Task: estimate the HSE03 result for P substituting for S in WMoS2Te2 (P-6m2) (1 in 8).
Answer: calculated HOMO-LUMO gap 0.000 eV

Q: What does HSE06@PBE give for neutral P on the Ga site in GaBP₂ (P3m1, no. 156) (36 atoms per supercell)?
A: The calculated HOMO-LUMO gap is 0.540 eV.

Task: estimate the PBE+D3(BJ) result for a neutral Te monovacancy (site 6 of 6) in Bi₅SbTe₆ (P3m1, no. 156) (36 atoms per supercell).
Answer: calculated HOMO-LUMO gap 0.108 eV

Task: estimate the r2SCAN result for InGaPSb (Pmm2).
Answer: calculated HOMO-LUMO gap 0.016 eV

Q: What does PBEsol give for B1 PbS?
A: The calculated HOMO-LUMO gap is 0.194 eV.

Q: What does PBE give for neutral interstitial Sb in CuAu-ordered GaSb₀.₅As₀.₅ (P-4m2, no. 115) (32 atoms per supercell) (remark: doubtful: the moment doesn't fit the electron count, so bands are partly filled on this k-mesh)?
A: The calculated HOMO-LUMO gap is 0.000 eV.

Q: What does PBE give for a P dopant on a S site (site 3 of 3) in Hg₆S₃Se₂Te (P3m1, no. 156) (16.7% P doping)?
A: The calculated HOMO-LUMO gap is 0.000 eV.

Task: estimate the PBE result for a vanadium dopant on a Ti site in MgTiN₂ (Pnma, no. 62) (25% V doping) (remark: doubtful: the moment doesn't fit the electron count, so bands are partly filled on this k-mesh).
Answer: calculated HOMO-LUMO gap 0.000 eV

Task: estimate the vdW-DF-C09 result for a neutral Mo-on-Se antisite (site 1 of 3) in Mo2Se3Te (P3m1) (24-atom cell).
Answer: calculated HOMO-LUMO gap 0.000 eV

Q: What does PBE give for Hf substituting for Y (site 3 of 3) in Y3ScO6 (R3) (1 in 9)?
A: The calculated HOMO-LUMO gap is 0.000 eV.

Q: What does LDA give for Ge₂Si₉C (P3m1, no. 156)?
A: The calculated HOMO-LUMO gap is 0.000 eV.

Q: What does PBE give for a freestanding sheet of TaIrTe₄?
A: The calculated HOMO-LUMO gap is 0.017 eV.

Q: What does HSE03 give for a Fe dopant on a Co site (site 2 of 3) in Li₄Co₃OF₈ (Cm, no. 8) (sublattice concentration 1/9)?
A: The calculated HOMO-LUMO gap is 2.281 eV, the net spin magnetisation per cell is 28 μ_B and the largest local spin magnetic moment μ_spin is 3.438 μ_B.

Q: What does WC give for ordered Cd₀.₅Zn₀.₅O (P3m1, no. 156)?
A: The calculated HOMO-LUMO gap is 0.000 eV.

Q: What does PBEsol give for a Ge dopant on a Si site (site 2 of 2) in ordered Ba₀.₇₅Sr₀.₂₅Si₂ (R32, no. 155) (sublattice concentration 1/16)?
A: The calculated HOMO-LUMO gap is 0.000 eV.

Q: What does HSE03 give for Pb₅Sn₂S₄Se₃ (C2, no. 5) (remark: doubtful: the step to a band edge, which was taken from another method's bands, may not hold here)?
A: The calculated HOMO-LUMO gap is 0.000 eV.

Q: What does LDA give for Bi substituting for Te (3-fold site) in rhombohedral Sb2Te3 (R-3m) (under +3% of biaxial strain in the (0001) plane, 8.33% Bi)?
A: The calculated HOMO-LUMO gap is 0.000 eV.

Q: What does PBE give for Si substituting for As in In4P3As (R3m) (1 in 4) (remark: doubtful: the moment doesn't fit the electron count, so bands are partly filled on this k-mesh)?
A: The calculated HOMO-LUMO gap is 0.000 eV.

Q: What does r2SCAN+D3(BJ) give for Sn substituting for In (next to 2 As and 2 P) in In3Ga3PAs5 (Pmm2) (1 in 6)?
A: The calculated HOMO-LUMO gap is 0.000 eV.

Task: estimate the LDA result for Sc4C3 (R-3m).
Answer: calculated HOMO-LUMO gap 0.136 eV

Q: What does PBE+D3(BJ) give for a neutral Bi monovacancy (site 3 of 6) in Bi₃Te₂Se (P3m1, no. 156) (36 atoms per supercell)?
A: The calculated HOMO-LUMO gap is 0.000 eV.

Task: estimate the PBE result for a Sn dopant on a Sb site in ordered AlAs₀.₅Sb₀.₅ (P3m1, no. 156) (sublattice concentration 1/9).
Answer: calculated HOMO-LUMO gap 0.000 eV

Q: What does HSE06@PBE give for K₆BiSbS₈ (Cm, no. 8)?
A: The calculated HOMO-LUMO gap is 2.249 eV.

Q: What does PBE0 give for a Fe dopant on an Al site (site 2 of 4) in ordered AlSe₀.₇₅S₀.₂₅ (P3m1, no. 156) (sublattice concentration 1/16)?
A: The calculated HOMO-LUMO gap is 1.451 eV and the largest local spin magnetic moment μ_spin is 3.242 μ_B.